DFT results

[DFT-HSE06] CdPb4SSe4 in I4/m, with the lattice vectors of MgPb4SSe4: calculated energy gap = 1.26 eV
[DFT-HSE06] O5Si2Zn in C2/c: calculated energy gap = 5.54 eV